[rev-vdW-DF2] Bi2 I1 Te1 (R-3m), Pb substitutional on Bi (Pb_Bi) (6-fold site), 6.25% Pb-doped, at a (0001) biaxial strain of -1.6% (ordered structure's axes): computed E_gap (HOMO-LUMO) = 0.000 eV, computed largest gap near EF = 0.222 eV
[hybrid DFT (HSE06)] Mg3Zn2O5 (C2/m), Cu substituting for Zn, 1 in 6: computed E_gap (HOMO-LUMO) = 2.725 eV, total spin magnetic moment of the cell = 1 μB, maximum local spin moment = 0.758 μB
[PBEsol+D3(BJ)] Ba3 Si4 (P42/mnm), Cs substitutional on Ba (Cs_Ba) (site 2 of 3), 1-in-12 replacement: computed E_gap (HOMO-LUMO) = 0.000 eV
[DFT (r2SCAN)] Al1 As3 Ga1 In1 (P3m1), Si substitutional on Al (Si_Al), Si doping level: 25%: computed E_gap (HOMO-LUMO) = 0.000 eV
[DFT (PBEsol)] Mo1 S3 Te1 W1 (P3m1), In substitutional on W (In_W), 1-in-4 replacement: computed E_gap (HOMO-LUMO) = 0.000 eV
[DFT (PBE)] Cd2 Hg2 Se1 Te3 (P3m1), I substitutional on Se (I_Se), 1-in-4 replacement: computed E_gap (HOMO-LUMO) = 0.000 eV
[WC] Cd2 Hg1 Te3 (I-4m2): computed E_gap (HOMO-LUMO) = 0.140 eV
[DFT (PBE)] Ge1 Si2 Sn1 (P-4m2): computed E_gap (HOMO-LUMO) = 0.111 eV
[hybrid DFT (HSE06)] palladium selenite (PdSeO3), neutral Se vacancy defect (Vac_Se) in a sheet, 20-atom supercell: computed E_gap (HOMO-LUMO) = 2.205 eV, total spin magnetic moment of the cell = 2 μB, maximum local spin moment = 0.594 μB
[AM05] C10 In1 Si9 (Pm), two solute atoms near each other: computed E_gap (HOMO-LUMO) = 0.000 eV
[DFT (r2SCAN)] Al1 Cd1 In1 O4 (R3m), Pb substitutional on In (Pb_In), (0001) biaxial strain ε∥ = +1.5% (ordered-cell indexing), 1 of 4 sublattice sites: computed E_gap (HOMO-LUMO) = 0.000 eV
[revPBE+D3(BJ)] LiBiCl2Br2 (Cmmm), neutral Li vacancy, 24-atom cell: computed E_gap (HOMO-LUMO) = 0.000 eV
[DFT (PBEsol)] Ge7 Sn1 (P3m1), In substitutional on Ge (In_Ge) (site 5 of 7), In doping level: 14.3%: computed E_gap (HOMO-LUMO) = 0.000 eV
[WC] zinc-blende gallium antimonide, Si substitutional on Sb (Si_Sb), 1-in-16 replacement: computed E_gap (HOMO-LUMO) = 0.000 eV
[DFT (PBEsol)] As2 Cd2 Sr1 (P-3m1), Ba substitutional on Sr (Ba_Sr), 1-in-6 replacement: computed E_gap (HOMO-LUMO) = 0.192 eV
[hybrid DFT (HSE06)] CoBi2SnO6 (R3): computed E_gap (HOMO-LUMO) = 3.037 eV, maximum local spin moment = 2.710 μB